DFT results

Compound  System  Functional  log10 of the forward rate coefficient in s⁻¹ per surface site at 200 °C, for unit coverages of the reactants  log10 of the forward rate coefficient in s⁻¹ per surface site at 300 °C, for unit coverages of the reactants  log10 of the forward rate coefficient in s⁻¹ per surface site at 400 °C, for unit coverages of the reactants  log₁₀(k_−1/s⁻¹), reverse step, per site with θ = 1 for each reacting adsorbate, T = 300 °C
reaction MoO₂(CH₃)Br* + H* → MoO₂Br* + CH₄* on the Mo(111) surface  -  harmonic transition-state theory on RPBE//rev-vdW-DF2  5.7  7.2  8.2  3.1
the reaction Ru(CH2CHCHCH2)(PhEt)* + O* → Ru(CH2CHCCH2)(PhEt)* + OH* on Ru(10-15)  PhEt: ethylbenzene  harmonic transition-state theory on RPBE//rev-vdW-DF2  -10.9  -6.9  -4.0  -12.0